{"compound": "CsRbCaCl4", "space_group": "I4mm, tetragonal", "system": "-2.4% isotropic strain within the (001) plane", "method": "DFT (LDA)", "E(ε) − E(0) [meV atom⁻¹]": 7.705, "mean in-plane stress (negative in compression) [GPa]": -1.757}